* amorphous InGaZnO4 of low density (4.75 g/cm³), O atom (bonded to 2 In and 2 Zn; to 1 In and 3 Zn without the defect; 3.02 Å from the defect) at interstitial H (charge -1; as H on metal; nearest metals Zn at 1.6 Å, Zn at 1.7 Å, Ga at 3.7 Å, In at 3.8 Å and Zn at 3.9 Å): r2SCAN (remark: such values missed their lab check; a learned potential made the glass; usually not the lowest form at this charge; includes a lasting rearrangement of the glass) ¹⁷O NMR quadrupolar coupling parameter C_Q 2.04 MHz, electric field gradient asymmetry parameter 0.14